SrSn₂SbAs [C2/m]
functional: PBEsol
B0: 43 GPa

Au3Pd2 [I4/mmm]
functional: EAM (force field)
B0: 176 GPa

AuPbAs [P3m1]
functional: HSE12s
B0: 60 GPa

Hf₂NbTiN₄ [Pmm2]
functional: PBEsol
B0: 290 GPa